P on the Ru site at the Σ3 (111)[1-10] symmetric tilt grain boundary of CsCl-type RuAl, segregant areal density 1.62 nm^-2 / RPBE (remark: not checked against measurements) / segregation energy relative to the equivalent site in bulk RuAl (negative if bound), most stable site -1.64 eV